Computed values

Task: estimate the PBEsol result for the bcc Mo(110) / D513 Ni2Al3(11-20) junction (listed bottom to top, common cell with 9:2 surface unit cells, peak strain 1.9%, successive crystals' close-packed directions rotated 12°) (remark: the same calculation in r2SCAN missed its lab check; an idealized interface).
Answer: work of adhesion (between the lower Mo and the upper Ni2Al3) 3.87 J/m²

Task: estimate the ωB97M-V//ωB97X-D3(BJ) result for the reactant complex of the gas-phase protolysis Ir(EtCp)(chd) + HCOOH → Ir(HCOO)(chd) + EtCpH (singlet; EtCpH: 1-ethylcyclopentadiene, chd: 1,3-cyclohexadiene) (remark: not checked against measurements).
Answer: enthalpy at 298 K relative to the separated reactants -29.3 kJ/mol

Task: estimate the r2SCAN result for a Zn atom (bonded to 4 O at 1.95 to 2.07 Å) in low-density a-InGaZnO4 (ρ = 5.24 g/cm³) (defect-free, melt-quenched sample 1) (remark: such values missed their lab check; a learned potential made the glass; the sign means little, as η is near 1).
Answer: quadrupole coupling C_Q of ⁶⁷Zn 16.1 MHz and field-gradient asymmetry η 0.99

Task: estimate the r2SCAN with spin–orbit coupling + Boltzmann transport result for MgCu4In in F-43m, No. 216 (remark: the same calculation in r2SCAN missed its lab check).
Answer: phonon-limited resistivity at 295 K 8.88 μΩ cm, phonon-limited resistivity at 373 K 11.3 μΩ cm and phonon-limited resistivity at 673 K 20.4 μΩ cm

Q: What does PBE0-D3(BJ)//ωB97X-D3(BJ) give for the gas-phase dissociative ionization e⁻ + InMe2Br → InMeBr⁺ + CH3 + 2 e⁻ (remark: not checked against measurements)?
A: The thermochemical threshold energy at 0 K is 9.37 eV.

Q: What does r2SCAN+rVV10 give for GeH4 adsorbed on the fluorinated α-Al2O3(0001) surface with a bridging F density of 15.3 nm⁻² (molecular adsorption, coverage 0.73 nm⁻²)?
A: The deformation energy of the surface is 0.00 eV, the deformation energy of the adsorbate is 0.00 eV, the interaction energy of the deformed adsorbate and surface is -0.16 eV, the nonlocal dispersion term of the adsorption energy is -0.12 eV, the zero-point energy change on adsorption is 0.03 eV and the highest harmonic wavenumber of the adsorbate is 2173 cm-1.

Task: estimate the optB88-vdW//r2SCAN+rVV10 result for H2 adsorbed on a full inhibitor layer of aniline (bound by aniline + OH* → C6H6N* + H2O; 3.9 per nm²) on a-Ta2O5 with a surface OH coverage of 4.7 per nm² (supercell area of 1.27 nm²) (remark: r2SCAN+rVV10 missed its lab check on layers' densities and losses; one patch of a glass that a learned potential made; the slab has a lower form).
Answer: molecular adsorption energy (negative if bound) -0.08 eV

Task: estimate the r2SCAN result for Pca2_1 Hf0.5Zr0.5O2:(Gd,Ti) with 6.25% Gd and 3.12% Ti on the cation sublattice and 1.56% charge-compensating V_O on the O sublattice (zero stress, one Zr15Hf14Gd2TiO63 SQS supercell, coherent switching path through the t-phase) (remark: the same calculation in r2SCAN+rVV10 missed its lab check; real films switch at far lower fields).
Answer: intrinsic coercive field from the path's steepest slope (forward) 9.2 MV/cm and intrinsic coercive field from the path's steepest slope (backward) 8.7 MV/cm

Task: estimate the rev-vdW-DF2 result for SiH2I2 adsorbed on Ni/Si-terminated NiSi(111) (remark: some starts fell apart, so it may be short-lived).
Answer: zero-point energy change on adsorption 0.01 eV, net Bader charge on the adsorbate 0.07 e, work function change on adsorption (one adsorbate per 1.16 nm²) -0.60 eV and highest harmonic wavenumber of the adsorbate 2184 cm-1

Q: What does harmonic transition-state theory on optB88-vdW//rev-vdW-DF2 give for the reaction H2* → 2 H* on Hf/N-terminated HfN(100) (remark: the same calculation in rev-vdW-DF2 missed its lab check on barriers; the program warned about an electronic state)?
A: The log10 of the forward rate constant in s⁻¹ (200 °C) is 6.9, the log10 of the forward rate constant in s⁻¹ (300 °C) is 7.7, the log10 of the forward rate constant in s⁻¹ (400 °C) is 8.2, the log10 of the backward rate constant in s⁻¹ (300 °C, per site at unit coverages) is 1.8 and the log10 of the reaction probability per collision from the gas (300 °C) is -4.8.

Task: estimate the HSE06 (partly with r2SCAN force constants) + T-matrix and Boltzmann transport result for interstitial Li in C in Fd-3m (charge -1, no free-carrier scattering, 1e20 defects/cm³) (remark: the same calculation in r2SCAN missed its lab check on dopants that give free carriers; from a small supercell, whose images affect the defect strongly).
Answer: mean phonon-defect scattering rate from the force-constant change alone (4 THz) 0.19 ns⁻¹, mean phonon-defect scattering rate from the force-constant change alone (6 THz) 1.1 ns⁻¹, mean phonon-defect scattering rate from the force-constant change alone (8 THz) 3.8 ns⁻¹, mean phonon-defect scattering rate from the force-constant change alone (12 THz) 29 ns⁻¹, mean phonon-defect scattering rate from the force-constant change alone (16 THz) 100 ns⁻¹ and mean phonon-defect scattering rate from the force-constant change alone (24 THz) 100 ns⁻¹

Q: What does a collision-limit estimate on r2SCAN-D4//PBE0-D3(BJ) give for the gas-phase reaction GaCl2(NH2) → GaCl(NH2) + Cl (remark: not checked against measurements)?
A: The log10 of an upper bound on the high-pressure rate constant in s⁻¹ (200 °C) is -28.8, the log10 of an upper bound on the high-pressure rate constant in s⁻¹ (300 °C) is -20.7 and the log10 of an upper bound on the high-pressure rate constant in s⁻¹ (400 °C) is -15.1.

Q: What does B2GP-PLYP-D3(BJ)//ωB97X-D3(BJ) give for the gas-phase dissociative ionization e⁻ + HfCp2Br → HfCpBr⁺ + Cp + 2 e⁻ (remark: not checked against measurements)?
A: The thermochemical threshold energy at 0 K is 11.21 eV.

Task: estimate the RPBE//rev-vdW-DF2 result for the reaction Ni(acac)2* → Ni(CH3C(O)CC(CH3)O)(acac)* + H* on Al/Ni-terminated NiAl(110) (acac: acetylacetonate) (remark: a much lower path may exist).
Answer: activation barrier from the adsorbed reactant 2.36 eV and energy of the transition state relative to the gas-phase reactant 2.42 eV

Q: What does HSE06 ΔSCF give for an O atom (bonded to 2 Si at 1.63 to 1.65 Å with an angle of 147°; 1.6 Å from the defect's centre; 0.1 Å into the Si from the Si/SiO2 interface at the channel's upper face) at a Si dangling bond (backed by two Si and one O) (charge 0; spin moment 1 μB; 0.6 Å into the Si from the Si/SiO2 interface at the channel's upper face) in a stack of Al-doped HfO2/SiO2 bilayer on the Si(001) substrate (remark: atoms' shifts narrowly missed their lab check; one small model of the interface; the mean of any spin-split line; includes this model's interface dipole)?
A: The core-level O 1s binding-energy shift (relative to the mean line inside the amorphous SiO2 on the channel's upper face without the defect) is -1.19 eV.

Task: estimate the r2SCAN+rVV10 result for a freestanding (100)-oriented tetragonal HfO2 (P42/nmc) thin film with a thickness of 8 cation layers (indexed with a = 3.6 Å, b = 3.6 Å, c = 5.2 Å, (2×1) surface cell, unpassivated) (remark: not checked against measurements; the film left that phase as it relaxed, and what it became depends on the search).
Answer: effective coordination number in cation layer 1 (counted from the surface, mean of both faces) 5.6, effective coordination number in cation layer 2 (counted from the surface, mean of both faces) 6.6, effective coordination number in cation layer 3 (counted from the surface, mean of both faces) 6.3 and effective coordination number in cation layer 4 (counted from the surface, mean of both faces) 6.4

Q: What does r2SCAN+rVV10//rev-vdW-DF2 give for the decomposition of surface-bound CHCHCHCHCHCH to surface-bound CHCHCHCHCHC and hydrogen adatom on Ni(111) (remark: the same calculation in rev-vdW-DF2 missed its lab check)?
A: The activation barrier from the adsorbed reactant is 0.62 eV.

Task: estimate the PBEsol (partly with r2SCAN force constants) + T-matrix and Boltzmann transport result for interstitial Li in wurtzite ZnO in P63mc (charge +1, no free-carrier scattering, 1e20 defects/cm³, 300 K, relaxation-time approximation) (remark: the same calculation in r2SCAN missed its lab check on dopants that give free carriers; the defect's scattering is probably a little low).
Answer: phonon frequency (below which 50% of the heat is carried) 1.8 THz and phonon mean free path (below which 50% of the heat is carried) 160 nm

Q: What does vdW-DF2 give for PH3 adsorbed on Ru(0001)-(2×2)-O with 0.25 ML O in hcp hollows (molecular adsorption, coverage 0.99 nm⁻²) (remark: not checked against measurements; at best metastable, as a reacted form is lower in r2SCAN+rVV10)?
A: The adsorption energy (negative if bound) is -1.29 eV.

Task: estimate the ωB97M-V/SMD//B3LYP-D4 result for the second transition state in the aqueous cleavage of the B-O bond of [B(OH)3-OH]⁻ by HF (3 further explicit waters, etchant at 1 mol/L, dissociative path; at this point: B-F forms).
Answer: intrinsic atomic orbital charge on the central B 0.92 e, intrinsic atomic orbital charge on the leaving O -0.81 e and B-F Wiberg bond order (forming bond) 0.28

Task: estimate the r2SCAN+rVV10 result for the band of the rock of CH3 bonded to Si (mixed with the Si-O stretch of OH bonded to Si; the highest in wavenumber of 3 such; 4 modes per cell) at the reacting site after the step O-H* + SiMe3(NMe2) → O-SiMe3* + HNMe2 on OH-terminated 4H-SiC(0001) (one OH per surface Si atom) (simulation cell of 1.0 nm²) (remark: not checked against measurements; an idealized termination; the product may have lower forms).
Answer: infrared intensity (per cell, field normal to the surface) 70 km/mol

Q: What does PBEsol give for the band of the rock of CH3 bonded to N (the 2nd highest in wavenumber of 3 such; one mode per cell) at the reacting site after the step O-H* + Mo(NtBu)2(NMe2)2 → O-Mo(NtBu)2(NMe2)* + HNMe2 on α-cristobalite SiO2(101) slab bearing 4.9 single silanols (≡Si-OH) per square nanometer of surface (simulation cell of 1.6 nm²) (remark: not checked against measurements; the product may have lower forms)?
A: The infrared intensity (per cell, field normal to the surface) is 0.0 km/mol.

Q: What does rev-vdW-DF2 give for an ordered monolayer of the phosphonic acid C10H6F17O3P (R-PO(OH)2 → RPO3H* + ½ H2, R = 1H,1H,2H,2H-perfluorodecyl) on bare TiN(100) (3.74 molecules per nm², 2 per cell) (remark: not checked against measurements)?
A: The reaction energy per molecule (from the uncoated surface and the gas, negative if favourable) is -3.57 eV, the reaction energy per area (from the uncoated surface and the gas, negative if favourable) is -13.3 eV/nm² and the work function of the uncoated surface is 3.18 eV.

Task: estimate the PBE0-D3(BJ) result for gaseous Si(NMe2)3(OiPr).
Answer: Si-N distance (centre to ligand) 1.718 Å, Si-O distance (centre to ligand) 1.646 Å, intrinsic atomic orbital charge on the central Si 1.56 e and Bader charge on the central Si 3.18 e

Task: estimate the ωB97M-V//ωB97X-D3(BJ) result for the gas-phase dissociative ionization e⁻ + GeMe3(OSiMe3) → GeMe3 + OSiMe3⁺ (rearranged) + 2 e⁻ (remark: not checked against measurements).
Answer: thermochemical threshold energy at 0 K 10.73 eV

Q: What does r2SCAN+rVV10 give for the reaction C4H12NSi* + H2O → C4H13NSi + OH* at a full inhibitor layer of bis(dimethylamino)dimethylsilane (bound by SiMe2(NMe2)2 → SiC4H12N* + C2H6N*; 1.3 per nm²) on bare W(110) (1.48 nm² cell) (remark: this method missed its lab check on layers' densities and losses; the products lie above the transition state)?
A: The activation barrier (from the adsorbed state) is 0.28 eV and the transition-state energy (relative to the separated reactants) is -0.08 eV.

Q: What does ωB97M-V//ωB97X-D3(BJ) give for gaseous NbH3⁺ (cation of: niobium trihydride)?
A: The ground-state spin multiplicity is 2.

Task: estimate the harmonic transition-state theory on rev-vdW-DF2 result for MoO2Br2* → MoOBr2* + O* on Mo(110) precovered with 3.6 Br/nm² (A = 1.12 nm²) (remark: this method missed its lab check on clean surfaces' barriers; the layer rearranges into a higher form than its reference, and a lower one may exist; it may split as it lands; may be too fast, as any rise to the separated fragments isn't counted).
Answer: log10 of the forward rate constant in s⁻¹ (200 °C) 5.4, log10 of the forward rate constant in s⁻¹ (300 °C) 6.7 and log10 of the forward rate constant in s⁻¹ (400 °C) 7.7

Q: What does rev-vdW-DF2 give for decomposition of surface-bound CO to atomic C and O on the silicon-terminated (111) facet of NiSi2 (remark: not checked against measurements)?
A: The reaction energy (each species adsorbed separately) is 0.62 eV.

Q: What does r2SCAN+rVV10 give for single Mo atom on suspended 1H-MoS2 monolayer with a nearest opposite-face pair of S vacancies at 6% biaxial tension (remark: this method missed its lab check)?
A: The binding energy (at its deepest site, against the free atom, positive if bound) is 5.33 eV, the energy relative to the free atom (at the transition state for passing through) is -4.16 eV, the energy relative to bulk Mo (at its deepest site) is 0.66 eV, the energy relative to bulk Mo (at the transition state for passing through) is 1.83 eV, the energy relative to an adatom on the pristine sheet (at its deepest site) is -3.27 eV and the energy relative to an adatom on the pristine sheet (at the transition state for passing through) is -2.11 eV.

Q: What does transition-state theory on optB88-vdW//r2SCAN+rVV10 (no better than guessing on published processes) give for the initial uptake of tricarbonyl(trimethylenemethane)ruthenium after the inhibitor 1,2,4-triazole (100 Pa; a layer with a one-molecule gap in each cell wherever it stays) on clean TiN(100) vs. a-SiO2 with 4.1 OH/nm² (under 10 Pa of precursor) (remark: r2SCAN+rVV10 missed its lab check on sticking probabilities; first steps on ideal surfaces, not a film's selectivity; one patch of a glass that a learned potential made; the limits are for a further step that takes 1 s or no time; the reference surface relaxed to a lower form; the slab has a lower form; this approach missed its lab check on selectivity; uptake on TiN(100) may be too low)?
A: The lower limit of log10 of the uptake rate on TiN(100) over that on SiO2 (250 °C) is -6.9 and the upper limit of log10 of the uptake rate on TiN(100) over that on SiO2 (250 °C) is -4.6.

Q: What does LAK on r2SCAN geometries give for GaAs (F-43m) with 6.25% of the As atoms replaced by C (1.4×10²¹ cm⁻³) (non-SOC calculation, ordered array of neutral impurities, host at its undoped r2SCAN lattice constants) (remark: the same calculation in HSE06 missed its lab check)?
A: The calculated change in the band gap (undoped host with as many holes in jellium) is 0.001 eV, the rise of the absorption edge (undoped host with as many holes in jellium) is 0.626 eV, the optical effective mass (undoped host with as many holes in jellium) is 0.456 m_e and the unscreened plasma energy (undoped host with as many holes in jellium) is 2.04 eV.